First-principles data

crystal, case, method, remark, result
a-SiO₂ (4.1 OH/nm²), "tetrakis(dimethylamido)hafnium adsorbed on a full inhibitor layer of 1,3-dimethylimidazol-2-ylidene (bound by IMe + H* → C5H9N2*; 0.7 per nm²), 1.45 nm² of surface per supercell", transition-state theory on optB88-vdW//r2SCAN+rVV10, not checked against measurements; one patch of a glass that a learned potential made; the slab has a lower form; with estimated vibrations, Arrhenius activation energy of molecular desorption (250 °C) 1.36 eV; log10 of the rate constant of molecular desorption in s⁻¹ (150 °C) 6.1; log10 of the rate constant of molecular desorption in s⁻¹ (250 °C) 9.2; log10 of the rate constant of molecular desorption in s⁻¹ (350 °C) 11.3
clean W(110), "bis(tert-butylimido)bis(dimethylamido)molybdenum adsorbed on a full inhibitor layer of acetylacetone (enol) (bound by Hacac → C5H7O2* + ½ H2; 2.7 per nm²), 1.48 nm² of surface per supercell", transition-state theory on r2SCAN+rVV10, not checked against measurements; with estimated vibrations, Arrhenius activation energy of molecular desorption (250 °C) 0.78 eV; log10 of the prefactor of molecular desorption in s⁻¹ (250 °C) 19.7; log10 of the rate constant of molecular desorption in s⁻¹ (150 °C) 10.4; log10 of the rate constant of molecular desorption in s⁻¹ (250 °C) 12.2
"amorphous Si₃N₄, surface groups: 4.3 NH₂/nm² + 4.3 NH/nm²", "RuO4 adsorbed on a full inhibitor layer of acetylacetone (enol) (bound by Hacac + NH2* → C5H7O2* + NH3; 3.4 per nm²), less one molecule per cell,, 1.16 nm² of surface per supercell", transition-state theory on rev-vdW-DF2//r2SCAN+rVV10, not checked against measurements; one patch of a glass that a learned potential made; the slab has a lower form; with estimated vibrations, Arrhenius activation energy of molecular desorption (250 °C) 0.37 eV; log10 of the rate constant of molecular desorption in s⁻¹ (150 °C) 11.0; log10 of the rate constant of molecular desorption in s⁻¹ (250 °C) 11.9; log10 of the rate constant of molecular desorption in s⁻¹ (350 °C) 12.4
clean Mo(110), "1,3-dimethylimidazol-2-ylidene adsorbed, 1.12 nm² of surface per supercell", transition-state theory on optB88-vdW//r2SCAN+rVV10, not checked against measurements, Arrhenius activation energy of molecular desorption (250 °C) 3.23 eV; log10 of the rate constant of molecular desorption in s⁻¹ (150 °C) -19.4; log10 of the rate constant of molecular desorption in s⁻¹ (250 °C) -12.0; log10 of the rate constant of molecular desorption in s⁻¹ (350 °C) -7.0; log10 of the rate constant of molecular desorption in s⁻¹ (450 °C) -3.4
a-Al₂O₃ (7.2 OH/nm²), "MoCl5 adsorbed on a full inhibitor layer of butyl(dimethylamino)dimethylsilane (bound by SiMe2(nBu)(NMe2) + H* → SiC6H15* + C2H7N; 2.7 per nm²), less one molecule per cell,, 1.11 nm² of surface per supercell", transition-state theory on optB88-vdW//r2SCAN+rVV10, not checked against measurements; one patch of a glass that a learned potential made; the reference layer relaxed to a lower form; the slab has a lower form; with estimated vibrations, Arrhenius activation energy of molecular desorption (400 °C) 1.27 eV; log10 of the rate constant of molecular desorption in s⁻¹ (250 °C) 6.3; log10 of the rate constant of molecular desorption in s⁻¹ (400 °C) 9.0; log10 of the rate constant of molecular desorption in s⁻¹ (550 °C) 10.8
a-HfO₂ (6.7 OH/nm²), "methoxo(methyl)bis(methylcyclopentadienyl)hafnium adsorbed on a full inhibitor layer of aniline (bound by aniline + OH* → C6H6N* + H2O; 4.2 per nm²), less one molecule per cell,, 1.19 nm² of surface per supercell", transition-state theory on rev-vdW-DF2//r2SCAN+rVV10, not checked against measurements; one patch of a glass that a learned potential made; with estimated vibrations, Arrhenius activation energy of molecular desorption (250 °C) 0.61 eV; log10 of the rate constant of molecular desorption in s⁻¹ (150 °C) 11.4; log10 of the rate constant of molecular desorption in s⁻¹ (250 °C) 12.9
bare Ru(0001), "(cyclopentadienyl)tris(dimethylamido)hafnium adsorbed on a full inhibitor layer of iodoethane (bound by EtI → C2H4* + I* + ½ H2; 2.5 per nm²), less one molecule per cell,, 1.57 nm² cell", transition-state theory on rev-vdW-DF2//r2SCAN+rVV10, not checked against measurements; with estimated vibrations, Arrhenius activation energy of molecular desorption (250 °C) 1.88 eV; log10 of the rate constant of molecular desorption in s⁻¹ (150 °C) 1.4; log10 of the rate constant of molecular desorption in s⁻¹ (250 °C) 5.7; log10 of the rate constant of molecular desorption in s⁻¹ (350 °C) 8.6